Computed values

At the r2SCAN on HSE06 geometries level, Al$_{\mathrm{Zn}}$-Ag$_{\mathrm{Zn}}$ in wurtzite zinc oxide (charge +1, spin 1/2, about C1 symmetry, nucleus: Zn with 4 O at 1.96 to 1.98 Å, 3.15 Å from the atom with the most spin) (remark: the isotropic part lacks core polarization) shows an isotropic hyperfine coupling constant of ⁶⁷Zn of -7.94 MHz and a ⁶⁷Zn dipolar hyperfine coupling T (A∥ = a$_{iso}$ + 2T) of -1.79 MHz.